{"compound": "La₂MnIr₃", "space_group": "R3̄m, rhombohedral", "method": "r2SCAN+rVV10", "density of states within about 0.4 eV of the Fermi energy [states/eV per atom]": 0.639, "spin polarization near EF [%]": -7.31, "largest atomic spin magnetic moment [μ_B]": 3.656}
{"compound": "ZnIn2", "space_group": "Fm-3m", "system": "Hg substituting for In, 1 in 16", "method": "HISS", "remark": "doubtful", "density of states within about 0.4 eV of the Fermi energy [states/eV per atom]": 0.294}
{"compound": "γ′-trinickel aluminide", "system": "Pb(Ni) defect, substitution level 1/24", "method": "DFT-LDA", "density of states within about 0.4 eV of the Fermi energy [states/eV per atom]": 0.949, "total spin magnetic moment of the cell [μ_B]": 0.008, "largest atomic spin magnetic moment [μ_B]": 0.001}
{"compound": "ThSi2-type yttrium disilicide", "system": "Nb(Si) defect, substitution level 1/20", "method": "SCAN+rVV10", "density of states within about 0.4 eV of the Fermi energy [states/eV per atom]": 0.449}
{"compound": "Al₄Zr₂C₅", "space_group": "C2/m, monoclinic", "system": "Li(Al) defect (site 2 of 2), substitution level 1/12", "method": "HSEsol", "density of states within about 0.4 eV of the Fermi energy [states/eV per atom]": 0.200}
{"compound": "Ag₆Cu₅Al", "space_group": "Amm2, orthorhombic", "system": "V(Cu) (q = 0) defect (next to 7 Ag and 5 Cu), 36-atom supercell", "method": "GGA-PBEsol", "density of states within about 0.4 eV of the Fermi energy [states/eV per atom]": 0.314}
{"compound": "Zr2PS2", "space_group": "R-3m", "method": "HISS", "density of states within about 0.4 eV of the Fermi energy [states/eV per atom]": 0.280}
{"compound": "Sc₂GeSe₄", "space_group": "R3m, rhombohedral", "system": "V(Se) (q = 0) defect (site 1 of 4), 28-atom supercell", "method": "rVV10", "density of states within about 0.4 eV of the Fermi energy [states/eV per atom]": 0.289}